Computed values

Si hopping along Si⁰-Si³⁺-O at a Si(110)/SiO2 interface, model G (entry 28: Si-Si 2.37 Å, Si-O-Si 144°) at -3.0% strain | HSE06 (VASP, on relaxed structures, arrangements: 3) | formation energy (reference: atom in c-Si): 3.48 eV
B hopping along Si³⁺-Si³⁺-O at a Si(001)/SiO2 interface, model B (entry 2: Si-Si 2.26 Å, Si-O-Si 125°) | r2SCAN (CP2K, relaxed, arrangements: 3) | formation energy (reference: atom in c-Si): 4.29 eV
Ge hopping along O-Si⁴⁺-O at a Si(110)/SiO2 interface, model D (around 16: Si-O-Si 129° and 152°) | HSE06 (VASP, on a learned potential's structure, mesh: 2) | formation energy (reference: atom in c-Si): 3.68 eV
Ca hopping along O-Si⁴⁺-O in amorphous SiO2, model A (around 98: Si-O-Si 142° and 140°) at +2.0% strain | r2SCAN (CP2K, on a learned potential's structure) | formation energy (reference: atom in c-Si): -0.85 eV
antimony diffusion jump along Si⁰–Si¹⁺–O in SiO2/Si(001) interface model B (entry 66, d(Si–Si) = 2.44 Å, ∠Si–O–Si = 167°) | HSE06 (CP2K, on relaxed structures, arrangements: 3) | formation energy (reference: atom in c-Si): 1.32 eV